| formula | symmetry | theory | result |
|---|---|---|---|
| Pd8In2Bi | P4/mmm | DFT-r2SCAN | resistivity times mean free path along worst axis 22.6 ×10⁻¹⁶ Ω m² |
| monoclinic rubidium titanium chloride (RbTi2Cl6) | C2/m | DFT-HSE06 | calculated band gap 1.0 eV |
| rhombohedral chromium niobium sulfide (Cr3NbS8) | R-3m | DFT-r2SCAN | formation energy -0.9 eV/atom |
| rhombohedral CaHf2Zn9 intermetallic | R-3m | DFT-r2SCAN | quadrupole coupling size (Hf) 959 MHz; highest NQR line (Hf) 206 MHz |
| BaMgAg3 | P63/mmc | DFT-r2SCAN | interband ε2 (0.5 eV) 36; interband ε2 (0.75 eV) 46; interband ε2 (1 eV) 27; interband ε2 (1.25 eV) 21; interband ε2 (1.5 eV) 20; interband ε2 (2 eV) 13 |
| orthorhombic chromic arsenate | Cmmm | r2SCAN+U | mean spins with what they induce (Cr) 3 μB |
| monoclinic UTl2GeTe4 | P2/m | r2SCAN+rVV10 | energy above hull 40 meV/atom; cohesive energy 3.61 eV/atom; density 7.65 g/cm³ |
| triclinic silver copper chloride (AgCu2Cl6) | P-1 | r2SCAN + SOC | orbital moments (spins along [0.59 −0.01 1], Ag) 0.029 μB; orbital moments (spins along [0.59 −0.01 1], Cu) 0.026 μB; orbital moments (spins along [0.92 1 −0.91], Ag) 0.081 μB; orbital moments (spins along [0.92 1 −0.91], Cu) 0.028 μB |
| tetragonal Ba2Pd4ZnIn3 intermetallic | P-4m2 | DFT-r2SCAN | width of hyperbolic range 0.00 eV; mean interband ε2 from 800 to 2500 nm 33 |
| hexagonal GaTi4SiC2 | P-6m2 | DFT-r2SCAN | nearest neighbours (Ti–C) 2.10 Å; nearest neighbours (Ti–Si) 2.69 Å; nearest neighbours (Ti–Ga) 2.81 Å |
| monoclinic cesium aluminum phosphide (Cs3Al2P3) | P21/m | r2SCAN+rVV10 | elastic constant (C11) 51.0 GPa; elastic constant (C12) 13.1 GPa; elastic constant (C13) 19.2 GPa; elastic constant (C22) 62.0 GPa; elastic constant (C23) 6.9 GPa; elastic constant (C33) 57.9 GPa |
| hexagonal Au2Sr2SbP | P-6m2 | DFT-HSE06 | calculated band gap 0.0 eV |
| cubic sodium manganese fluoride (Na6MnF8) | Fm-3m | r2SCAN+U shifted to the HSE06 gap | onset of direct absorption at 10 per μm 8.64 eV; direct absorption at 589 nm 0.00 per μm; efficiency of an ideal solar cell 0.5 μm thick by direct absorption 0.0 % |
| triclinic BaSbS2F | P-1 | r2SCAN+rVV10 | electron effective mass 0.58 m_e |
| monoclinic rubidium protactinium neptunium telluride (Rb3PaNp2Te6) | C2/m | r2SCAN+rVV10 | states at the Fermi level per eV per atom of its element (Pa 6d) 0.49; states at the Fermi level per eV per atom of its element (Pa 5f) 2.77; states at the Fermi level per eV per atom of its element (Np 6d) 0.61; states at the Fermi level per eV per atom of its element (Np 5f) 0.36; states at the Fermi level per eV per atom of its element (Te 5s) 0.004; states at the Fermi level per eV per atom of its element (Te 5p) 0.048 |
| orthorhombic cerium ruthenium hydride (CeRuH5) | Immm | DFT-r2SCAN | resistivity times mean free path along worst axis 383 ×10⁻¹⁶ Ω m²; spin polarisation of current 38 % |